Calculated properties

ordered Hf₀.₅Zr₀.₅As₀.₅P₀.₅ (112̄0) surface [P3̄m1, trigonal], 9.2 Å film by r²SCAN+SOC (remark: doubtful: it includes the strain energy of another functional's geometry) → surface energy σ 1.76 J m-2
Sr₂TaO₄ (100) surface [I4/mmm, tetragonal], 8.0 Å film by HSE06 (remark: doubtful: it includes the strain energy of another functional's geometry) → surface energy σ 0.84 J m-2
NbV₄Mn₅ (110) surface [P4/mmm, tetragonal], 8.1 Å film by r²SCAN (remark: doubtful) → surface energy σ 2.04 J m-2
TiNbO₄ (110) surface [I4₁md, tetragonal], 7.1 Å film by LDA (remark: doubtful: it includes the strain energy of another functional's geometry) → surface energy σ 1.24 J m-2
Ba3Au4Cu2 [C2/m], (001) surface, 8.7 Å film by PET-OMAD-S (machine-learned potential) → surface energy σ 0.47 J m-2
Ti2Rh [I4/mmm], (001) surface, 19.4 Å film by vdW-DF-C09 (remark: doubtful: it includes the strain energy of another functional's geometry) → surface energy σ 3.22 J m-2
CaLa₄Y (101) surface [P4/mmm, tetragonal], 10.7 Å film by HSE06 (remark: doubtful: it includes the strain energy of another functional's geometry) → surface energy σ 0.77 J m-2
Cr₂GaC (112̄0) surface [R3m, rhombohedral], 7.1 Å film by r²SCAN (remark: doubtful: it includes the strain energy of another functional's geometry) → surface energy σ 1.90 J m-2
BaCu₄P₂ (110) surface [C2/m, monoclinic], 3.8 Å film by PBEsol → surface energy σ 1.03 J m-2
CoPtNi₂Al₄ (110) surface [P4mm, tetragonal], 8.1 Å film by PET-OMat-S (machine-learned potential) → surface energy σ 1.53 J m-2
Cs₂RhF₄Cl₂ (100) surface [I4/mmm, tetragonal], 6.9 Å film by WC (remark: doubtful: it includes the strain energy of another functional's geometry) → surface energy σ 0.17 J m-2
Pd₂In (010) surface [Pnma, orthorhombic], 4.2 Å film by PET-MAD-S 1.6 (machine-learned potential) (remark: doubtful: the cells may differ in a second way, such as a distortion that only some of them made, so their differences needn't come from the stated change) → surface energy σ 1.34 J m-2